Computed values

oxygen outdiffusion at the rhodium (111) surface, the most weakly bound atom of an adsorbed layer of 5.3 O atoms/nm² (3 per cell), with the others left on the surface, from its most stable site 2.15 to 4.3 Å deep to that up to 2.15 Å deep
functional: RPBE on rescaled rev-vdW-DF2 geometries
remark: not checked against measurements; not the effective barrier, as the route passes a lower minimum that would trap the atom
saddle-point energy relative to the initial site, ZPE not included: 1.45 eV

outward Cl diffusion at NiSi2(111) (Si-terminated), 2.0 Cl atoms/nm², from its most stable site up to 2.58 Å deep to that on the surface
functional: BEEF-vdW on rescaled rev-vdW-DF2 geometries
remark: not checked against measurements; a host atom moved far off its site; metastable, as a structure with a displaced host atom lies over 1 eV lower; a lower route may have been missed; the saddle leads to a state with a displaced host atom; not the effective barrier, as the route passes a lower minimum that would trap the atom
saddle-point energy relative to the initial site, ZPE not included: 0.01 eV

outward diffusion of F at the Si-terminated hexagonal MoSi2(10-11) surface, the most weakly bound atom of an adsorbed layer of 5.6 F atoms/nm² (4 per cell), with the others left on the surface, from its most stable site 2.15 to 4.3 Å deep to that up to 2.15 Å deep
functional: BEEF-vdW on rescaled rev-vdW-DF2 geometries
remark: not checked against measurements; metastable, as a structure with a displaced host atom lies lower; the saddle leads to a state with a displaced host atom; not the effective barrier, as the route passes a lower minimum that would trap the atom
saddle-point energy relative to the initial site, ZPE not included: 0.17 eV

O out-diffusion at the Al/Co-terminated CoAl(110) surface, the most weakly bound atom of an adsorbed layer of 4.4 O atoms/nm² (3 per cell), with the others left on the surface, from its most stable site 2.15 to 4.3 Å deep to that up to 2.15 Å deep
functional: RPBE on rescaled rev-vdW-DF2 geometries
remark: not checked against measurements; magnetic, but relaxed without spin; not the effective barrier, as the route passes a lower minimum that would trap the atom
saddle-point energy relative to the initial site, ZPE not included: 0.08 eV

Cl ingress at the Si-terminated (011) face of IrSi, axes b < a < c, 1.3 Cl atoms/nm², from its most stable site up to 2.15 Å deep to that 2.15 to 4.3 Å deep
functional: BEEF-vdW on rescaled rev-vdW-DF2 geometries
remark: not checked against measurements; a host atom moved far off its site; metastable, as a structure with a displaced host atom lies over 1 eV lower; a whole plane shifted sideways, so it may depend on the slab's size; a lower minimum on the outer side makes the barrier from there higher; the saddle leads to a state with a displaced host atom; not the effective barrier, as the route passes a lower minimum that would trap the atom
saddle-point energy relative to the initial site, ZPE not included: 0.72 eV